MACE-MPA-0 (machine-learned potential) predicts that Mg2CdZnO4 (space group P4/mmm) has a C44 of 77.57 GPa, a Poisson's ratio from the Hill-averaged bulk and shear moduli of 0.296, a polycrystalline longitudinal elastic wave velocity vl of 6.590 km/s, a vt (polycrystal) of 3.545 km/s and a θD^el of 529.4 K.
PET-MAD-S 1.6 (machine-learned potential) predicts that HfMoCN (space group P3m1, No. 156) has a C44 of 138.0 GPa.
PW91 gives Cu (space group Fm-3m) a C44 of 87.11 GPa. In the lab, it shows a C44 of 75 GPa (from elastic measurements).
PET-OMat-S (machine-learned potential) predicts that ordered W₀.₅Mo₀.₅Co₃ (space group P4/mmm, No. 123) has a C44 of 159.6 GPa, a Poisson's ratio from the Hill-averaged bulk and shear moduli of 0.285, a polycrystalline longitudinal elastic wave velocity vl of 6.013 km/s, a vt (polycrystal) of 3.295 km/s and a θD^el of 484.2 K.